GaCuIrMn (#216), Ir-193 Moessbauer spectrometry by r2SCAN meta-GGA -> δ(Ir) relative to metallic Ir -0.19 mm/s
hieratite (potassium hexafluorosilicate) by r2SCAN meta-GGA -> compression modulus 25 GPa
Ni₅Lu₃O₁₂ (#230) by r²SCAN+U -> elastic stiffness constant C11 256 GPa, elastic stiffness constant C12 132 GPa, elastic stiffness constant C44 76.5 GPa
ZnPdCa₄ (#123) by r2SCAN meta-GGA -> bare intraband plasma frequency ħω_p 4.03 eV, lowest bare plasma energy over all polarisations 3.72 eV, lowest-energy plasmon 9.31 eV, LSPR quality factor −ε′/ε″ (λ = 633 nm) 1.4, total solar absorptance of an opaque surface 29 %, visible light transmittance of a 10 nm film 55 %
AgRbSe (#187) by r²SCAN+rVV10 -> CBM effective mass 0.10 m_e
C₁₃H₁₆O₂ (#4) by r²SCAN+rVV10 -> 2p-projected electron count per C site in the occupied bands 2.8, occupied C 2p band center relative to the valence band maximum -4.64 eV, 1s-projected electron count per H site in the occupied bands 0.7, occupied H 1s band center relative to the valence band maximum -5.11 eV, 2p-projected electron count per O site in the occupied bands 4.5, occupied O 2p band center relative to the valence band maximum -3.21 eV
Zr2WIn (P4/mmm) by r2SCAN meta-GGA -> formation enthalpy -0.18 eV/atom
ZnFeHf₂ (#123) by r2SCAN meta-GGA -> plasma frequency 3.96 eV, rms electron group velocity at EF 4.45 ×10⁵ m/s, ρ0 × λ 15.0 ×10⁻¹⁶ Ω m², lowest plasma frequency ωp 3.61 eV, ħω_p (max) 4.58 eV, ρλ along the most favorable axis 11.4 ×10⁻¹⁶ Ω m²